Simulation summary

| crystal | case | theory | remark | result |
|---|---|---|---|---|
| amorphous In-Zn-O with In:Zn = 2:1 | O atom (bonded to 3 In; to 4 In without the defect; 2.74 Å from the defect) at an O vacancy (charge 0; the missing O was bonded to 3 In; nearest metals In at 1.3 Å, In at 1.7 Å, In at 3.4 Å, Zn at 3.5 Å and In at 3.5 Å) | DFT (r2SCAN) | such values missed their lab check; a learned potential made the glass; the structure isn't a minimum in HSE06; it may ionize in a larger cell; includes a lasting rearrangement of the glass | ¹⁷O quadrupole coupling C_Q (eQV_zz/h) 4.93 MHz; EFG tensor asymmetry 0.32 |
| amorphous In-Ga-O with In:Ga = 1:1 | O atom (bonded to 2 In and 1 Ga at 1.79 to 2.14 Å), undefected host, quenched structure no. 5 | DFT (r2SCAN) | such values missed their lab check; a learned potential made the glass | ¹⁷O quadrupole coupling C_Q (eQV_zz/h) 5.13 MHz; EFG tensor asymmetry 0.43 |
| amorphous In-Ga-O with In:Ga = 1:5 | O atom (bonded to 1 In and 2 Ga; 3.44 Å from the defect) at interstitial H (charge +1; as a hydroxyl; nearest metals Ga at 2.5 Å, Ga at 2.6 Å, In at 2.8 Å, Ga at 2.8 Å and In at 2.9 Å) | HSE06 on r2SCAN geometries | such values missed their lab check; a learned potential made the glass | ¹⁷O quadrupole coupling C_Q (eQV_zz/h) 4.80 MHz |
| amorphous multicomponent oxide with In, Ga and Zn cations in a mole ratio of 2:3:1 | O atom (bonded to 1 In and 2 Ga; 3.70 Å from the defect) at interstitial H (charge -1; as a hydroxyl; nearest metals Ga at 2.3 Å, Ga at 2.4 Å, In at 2.7 Å, In at 2.8 Å and In at 3.0 Å) | LAK on r2SCAN geometries | such values missed their lab check; a learned potential made the glass; metals trap two of the electrons, and in HSE06 such forms are almost never as stable as charge +1; includes a lasting rearrangement of the glass | ¹⁷O quadrupole coupling C_Q (eQV_zz/h) 3.95 MHz |
| low-density amorphous structure of InGaZnO4 at 5.53 grams per cubic centimetre | O atom (bonded to 1 In and 2 Ga; 2.78 Å from the defect) at an O vacancy holding two H (charge 0; as two H on metals; the missing O was bonded to 3 In and 1 Ga; nearest metals Ga at 1.9 Å, In at 2.3 Å, In at 2.4 Å, In at 2.8 Å and Zn at 3.3 Å) | LAK on r2SCAN geometries | such values missed their lab check; a learned potential made the glass; includes a lasting rearrangement of the glass | ¹⁷O quadrupole coupling C_Q (eQV_zz/h) 5.18 MHz |
| amorphous Ga-Zn oxide (Ga:Zn = 2:1) | O atom (neighbours Ga at 1.86 Å (which has 4 O), Zn at 1.96 Å (2 O), Zn at 1.98 Å (5 O); 3.47 Å from the defect) at an O vacancy holding one H (charge -1; as H on metal; the missing O was bonded to 2 Ga and 1 Zn; nearest metals Ga at 1.4 Å, Zn at 1.8 Å, Ga at 2.2 Å, Ga at 3.1 Å and Ga at 3.2 Å) | HSE06 on r2SCAN geometries | such values missed their lab check; a learned potential made the glass; metals trap two of the electrons | ¹⁷O quadrupole coupling C_Q (eQV_zz/h) 4.11 MHz; EFG tensor asymmetry 0.49 |
| amorphous Ga-Zn-O with Ga:Zn = 5:1 | O atom (bonded to 3 Ga at 1.79 to 1.93 Å), undefected host, quenched structure no. 6 | DFT (r2SCAN) | such values missed their lab check; a learned potential made the glass | ¹⁷O quadrupole coupling C_Q (eQV_zz/h) 4.61 MHz; EFG tensor asymmetry 0.53 |
| amorphous In-Ga-Zn oxide (In:Ga:Zn = 3:1:1) | O atom (bonded to 1 In and 2 Ga; 2.83 Å from the defect) at an O vacancy (charge +2; the missing O was bonded to 3 In and 1 Zn; nearest metals Zn at 2.1 Å, In at 2.3 Å, In at 2.4 Å, In at 2.6 Å and Ga at 3.8 Å) | DFT (r2SCAN) | such values missed their lab check; a learned potential made the glass | ¹⁷O quadrupole coupling C_Q (eQV_zz/h) 3.54 MHz; EFG tensor asymmetry 0.65 |
| amorphous In-Ga oxide (In:Ga = 1:2) | O atom (bonded to 3 Ga; 2.28 Å from the defect) at an O vacancy holding two H (charge 0; as two H on metals; the missing O was bonded to 3 Ga; nearest metals Ga at 1.9 Å, Ga at 2.3 Å, Ga at 2.7 Å, Ga at 3.0 Å and Ga at 3.3 Å) | HSE06 on r2SCAN geometries | such values missed their lab check; a learned potential made the glass; includes a lasting rearrangement of the glass | ¹⁷O quadrupole coupling C_Q (eQV_zz/h) 5.73 MHz |
| amorphous In-Ga-O with In:Ga = 3:1 | O atom (bonded to 3 In and 1 Ga; to 1 In and 2 Ga without the defect; 1.79 Å from the defect) at an O vacancy (charge +2; the missing O was bonded to 2 In and 1 Ga; nearest metals Ga at 2.3 Å, In at 2.5 Å, In at 2.5 Å, Ga at 2.6 Å and In at 2.9 Å) | LAK on r2SCAN geometries | such values missed their lab check; a learned potential made the glass | ¹⁷O quadrupole coupling C_Q (eQV_zz/h) 3.00 MHz |
| amorphous Ga-Zn-O with Ga:Zn = 1:5 | O atom (bonded to 1 Ga and 3 Zn; 2.81 Å from the defect) at an O vacancy holding two H (charge 0; as two H on metals; the missing O was bonded to 4 Zn; nearest metals Zn at 2.0 Å, Zn at 2.1 Å, Zn at 2.4 Å, Zn at 2.8 Å and Zn at 2.9 Å) | HSE06 on r2SCAN geometries | such values missed their lab check; a learned potential made the glass; includes a lasting rearrangement of the glass | ¹⁷O quadrupole coupling C_Q (eQV_zz/h) 4.16 MHz |
| amorphous Ga-Zn-O with Ga:Zn = 1:2 | O atom (bonded to 1 Ga and 3 Zn at 1.87 to 2.08 Å), undefected host, quenched structure no. 5 | HSE06 on r2SCAN geometries | such values missed their lab check; a learned potential made the glass | ¹⁷O quadrupole coupling C_Q (eQV_zz/h) -3.77 MHz |
| amorphous In-Ga oxide (In:Ga = 2:1) | O atom (bonded to 2 In and 1 Ga; 2.77 Å from the defect) at an O vacancy (charge +2; the missing O was bonded to 4 In; nearest metals In at 2.3 Å, In at 2.3 Å, In at 2.5 Å, In at 2.7 Å and Ga at 3.8 Å) | LAK on r2SCAN geometries | such values missed their lab check; a learned potential made the glass | ¹⁷O quadrupole coupling C_Q (eQV_zz/h) 5.08 MHz |
| amorphous multicomponent oxide with In, Ga and Zn cations in a mole ratio of 2:1:2 | O atom (bonded to 2 In, 1 Ga and 1 Zn; 3.59 Å from the defect) at an O vacancy (charge +2; the missing O was bonded to 2 In, 1 Ga and 1 Zn; nearest metals Ga at 1.6 Å, Zn at 2.1 Å, In at 2.6 Å, In at 2.8 Å and Zn at 3.4 Å) | HSE06 on r2SCAN geometries | such values missed their lab check; a learned potential made the glass | ¹⁷O quadrupole coupling C_Q (eQV_zz/h) 2.69 MHz |
| amorphous In-Zn-O with In:Zn = 1:5 | O atom (bonded to 3 Zn; to 4 Zn without the defect; 3.89 Å from the defect) at interstitial H (charge +1; as a hydroxyl; nearest metals Zn at 2.2 Å, Zn at 2.3 Å, Zn at 2.4 Å, Zn at 2.5 Å and Zn at 2.6 Å) | DFT (r2SCAN) | such values missed their lab check; a learned potential made the glass | ¹⁷O quadrupole coupling C_Q (eQV_zz/h) 3.25 MHz; EFG tensor asymmetry 0.70 |
| amorphous In-Zn-O with In:Zn = 1:1 | O atom (bonded to 1 In and 3 Zn; 3.63 Å from the defect) at interstitial H (charge -1; as a hydroxyl; nearest metals Zn at 2.5 Å, Zn at 2.6 Å, Zn at 2.7 Å, In at 2.9 Å and Zn at 3.2 Å) | LAK on r2SCAN geometries | such values missed their lab check; a learned potential made the glass; it may ionize in a larger cell; metals trap two of the electrons, and in HSE06 such forms are almost never as stable as charge +1 | ¹⁷O quadrupole coupling C_Q (eQV_zz/h) 3.14 MHz |